First-principles data

| Formula | Method | Remark | Activation barrier relative to the adsorbed reactant [eV] | Energy of the activated complex relative to the reactant in the gas phase [eV] |
|---|---|---|---|---|
| the reaction SiH3F* → SiH3* + F* on Mo(321) | RPBE//rev-vdW-DF2 | it probably has a faster way to split; only an estimate, as no saddle converged | 0.81 | -0.93 |